Computed values

| crystal | space group | system | functional | remark | result |
|---|---|---|---|---|---|
| SiF4 on an a-Al2O3 slab with a surface density of 7.2 F per nm² | - | intact molecule, surface coverage 0.90 nm^-2 | HSE06-D3//r2SCAN+rVV10 | not checked against measurements; one small patch, and a learned potential made the glass; the surface is metastable, as it has a lower form; at best metastable, as a reacted form is lower in r2SCAN+rVV10; a bond of the surface opens | adsorption energy E_ads (negative = exothermic) -0.98 eV |
| 3-atom Au cluster on the unpassivated (001) surface of β-Mo2N-type tetragonal W2N | - | most stable cluster geometry obtained, surface reaction not included | r2SCAN+rVV10 | this method missed its lab check; the slab's magnetism may be an artefact; the surface is metastable, as it has a lower form; the flat form isn't level | average adatom–adatom binding energy per atom of the cluster, isolated-adatom reference (positive = attractive) -0.17 eV; energy to remove one atom from the cluster as an isolated adatom 0.53 eV; formation energy per metal atom (reference: bulk metal) -0.24 eV; cluster binding energy per atom with respect to atoms in vacuum (> 0 if bound) 4.06 eV |
| methylated amorphous SiO2 (a model of SiOCH), with 2.8 Si-CH3 and 1.4 OH per nm², carrying the product of O-H* + Ru(dmbd)(CO)3 → O-Ru(CO)3(dmbd·H)* | - | reaction Ru(CO)3(dmbd·H)* + H2 → Ru(CO)2(dmbd·H)(H2)* + CO, in-plane cell area 1.45 nm² | HSE06-D3(BJ)//r2SCAN+rVV10 | not checked against measurements; one patch of a glass that a learned potential made; the slab may have a lower form | ΔE_r for forming the adsorbed products from the non-interacting reactants 0.77 eV; reaction energy to the fully separated products, referenced to the separated reactants 0.95 eV; energy cost of desorbing the volatile by-product 0.19 eV |
| F_O defect in melt-quenched amorphous InGaZnO4 (quench rate: 270 K/ps) | - | at an O site with original bond lengths of 1.89, 1.95 and 2.10 Å (Zn–O) and 2.17 Å (In–O) | r2SCAN | a learned potential made the glass; not checked against measurements; one site in one model; includes a lasting rearrangement of the glass | (+1/−1) defect level below the bottom of the conduction band -0.33 eV |
| the reactant complex of the gas-phase abstraction Rh(EtCp)(chd) + H → Rh(cyclo[C(CHCH3)CHCHCHCH])(chd) + H2 | - | doublet; chd: 1,3-cyclohexadiene | r2SCAN-D4//ωB97X-D3(BJ) | not checked against measurements | relative enthalpy ΔH at 298 K (isolated reactants taken as zero) -122.7 kJ mol⁻¹ |
| a free-standing (100) film of 8 cation layers cut from tetragonal (P42/nmc) HfO2 | - | indexed on a 3.6 × 3.6 × 5.2 Å cell, with 2 H2O taken up on each face per 37 Å² cell | PBEsol on r2SCAN+rVV10 geometries | the same calculation in r2SCAN+rVV10 missed its lab check; rough, as the bare film leaves this phase | ΔE_ads per H2O vs. the bare slab (exothermic if negative) -1.316 eV |
| amorphous indium zinc oxide with an atomic In:Zn ratio of 1:5 | - | Zn atom (neighbours O at 1.89, 1.94 and 1.97 Å; nearest metal Zn at 3.00 Å; 2.28 Å from the defect) at an O vacancy (charge +1; the missing O was bonded to 1 In and 3 Zn; nearest metals Zn at 2.0 Å, In at 2.0 Å, Zn at 2.3 Å, Zn at 2.4 Å and Zn at 3.6 Å) | LAK on r2SCAN geometries | not checked against measurements; a learned potential made the glass; the isotropic part lacks core polarization; this form is never the stable one in HSE06 | ⁶⁷Zn isotropic hyperfine parameter A_iso 14.6 MHz; principal ⁶⁷Zn hyperfine coupling constant of smallest magnitude 11.2 MHz; ⁶⁷Zn HFC tensor principal value of intermediate magnitude 12.2 MHz; largest-magnitude principal value of the ⁶⁷Zn hyperfine tensor 20.3 MHz |
| cubic NiAl (nickel monoaluminide) | Pm-3m | [100] tensile test at a constant confining pressure of 4 GPa, other stresses relaxed, stress and strain measured from the hydrostatically compressed state | r2SCAN | past the first instability in r2SCAN | true stress at 70% elongation 47.6 GPa |
| the reaction HF* → F* + H* on Mo(110) precovered with 10.7 F per nm² | - | 1.12 nm² cell | harmonic transition-state theory on r2SCAN+rVV10//rev-vdW-DF2 | the same calculation in rev-vdW-DF2 missed its lab check on clean surfaces' barriers; the layer rearranges into a higher form than its reference, and a lower one may exist; the layer has a lower arrangement that the search missed | log10 of the reverse rate coefficient in s⁻¹ per surface site at 300 °C, for unit coverages of the reacting species -1.1 |
| free-standing (110) slab of tetragonal (P42/nmc) Hf0.5Zr0.5O2 with 2 cation layers | - | 2 H2O adsorbed on each side of the slab per 26 Å² cell, Hf and Zr on alternating planes, indexed to a 3.6 × 3.6 × 5.2 Å bulk cell | r2SCAN+rVV10 | not checked against measurements | mean interplanar spacing of cation planes 1 and 2 over both film surfaces, indexed from each surface inwards 2.551 angstrom |
| loss of one Cl atom from adsorbed SiH2Cl to the W(110) surface, leaving SiH2* and Cl* | - | - | optB88-vdW//rev-vdW-DF2 | not checked against measurements | energy change of the surface reaction, each species adsorbed on its own -0.78 eV |
| gaseous RuH2⁻ | - | anion of: ruthenium dihydride | ωB97M-V//ωB97X-D3(BJ) | - | ground state multiplicity M 4 |